{"compound": "V_O with added N near the a-Al₂O₃/a-InGa₃Zn₂O₈ interface", "system": "0.3 Å into the a-InGa₃Zn₂O₈ from interface 1", "method": "HSE06", "remark": "one site in one model; includes a wider rearrangement of the stack; a lower structure may be missing; not checked against measurements", "Eb(N) at constant q = +2 (vs. free N atom, Eb > 0 means bound) [eV]": 2.29, "N binding energy with EF at the valence band edge of a-InGa₃Zn₂O₈ (free-atom reference, positive = bound) [eV]": 5.46, "binding energy Eb referenced to an isolated N atom, positive for a bound state, for the Fermi level at the conduction band minimum of amorphous InGa₃Zn₂O₈ [eV]": 3.84}
{"compound": "pristine Ru(0001)", "system": "Br atom (bonded to Ti, and to Ru of the surface; one of 2 alike) of intact adsorbed TiBr4, at a coverage of 0.99/nm²", "method": "r2SCAN+rVV10", "remark": "partly dissociated, with a bond stretched by over 18%", "r(Br-Ti) [Å]": 2.53, "adsorbate–substrate bond distance d(Br–Ru) [Å]": 2.63, "vertical offset Δz from the highest non-H atom of the pre-adsorption surface [Å]": 2.7}